First-principles data

- Ge2Te3 in P-31m, (0001) surface: r2SCAN+rVV10 surface energy 0.18 J/m2
- La2Ti2O7 in Cmc21, (110) surface: the study of adsorption in HSE06+D4 (starting from r2SCAN's structures) adsorption energy of OH by HSE06+D4 1.763 eV
- Ca2NiGe2 in C2/m: r2SCAN+rVV10 density 4.62 g/cm³, energy above competing phases 13 meV/atom, cohesive energy 4.14 eV/atom, states at Fermi level 0.43 per eV per atom
- Al<sub>2</sub>Mg<sub>3</sub> in #213, (211) slab: r2SCAN meta-GGA work function 3.67 eV